Simulation summary

At the r²SCAN level, Zn3GaAl in P63mc shows an ε_2 at 3 eV excluding the intraband (Drude) term of 6.2 and an ε_2 at 5 eV excluding the intraband (Drude) term of 1.3.

According to r²SCAN, TiVCo in Cmcm (remark: metallic, and in good metals electrons carry most of the heat) has a B/G ratio of 2.16, a longitudinal elastic wave velocity (v_l) of 6.47 km s⁻¹, a v_t of 3.46 km s⁻¹, a v_m of 3.87 km s⁻¹, a Debye characteristic temperature of 486 K and a glass limit of κ_lat of 1.3 W/m·K.

At the r²SCAN level, TlPdTeO₆ in P3̄1c, trigonal shows a Te 5s orbital occupancy per atom of 0.8, an E_F-referenced center of mass of the occupied Te 5s partial DOS of -11.17 eV, a Te 5p orbital occupancy per atom of 1.3, an E_F-referenced center of mass of the occupied Te 5p partial DOS of -7.05 eV, an O 2p orbital occupancy per atom of 4.9 and an E_F-referenced center of mass of the occupied O 2p partial DOS of -4.52 eV.

According to r2SCAN shifted to the HSE06 gap, sodium calcium phosphide (Na₄CaP₂) in R3̄m, rhombohedral has a computed energy difference ΔE (absorption onset minus band gap) of 0.12 eV, a threshold energy for direct absorption of 10 per micrometer of 2.54 eV, a linear absorption coefficient (direct transitions, 589 nm) of 5.1 per μm and a limiting efficiency of a 0.5-micrometre-thick solar cell based on the direct absorption spectrum of 26.8 %.

According to r²SCAN, intermetallic Ba₄PdPt₃ in Pmm2, orthorhombic has a V/N of 29.8 Å3/atom.

According to HSE06, barium uranium telluride (BaUTe₆) in P2₁/c, monoclinic has a computed band gap of 1.37 eV.

At the r2SCAN+rVV10 level, Ge₄SiS₆ in Cc, monoclinic shows an electron m* at 8° relative to the a–b plane normal of 0.50 mₑ, a m_e*[010] of 2.2 mₑ and a m_e* at 8° from a of 4.2 mₑ.

At the r²SCAN level, LiSr₄Si₄N₈F in P4nc, tetragonal shows a pressure derivative of the band gap of 54.0 meV/GPa, a computed volume deformation potential of the band gap a_V of -7.06 eV, a computed dE_g^dir/d ln V of -7.06 eV and a K of 131 GPa.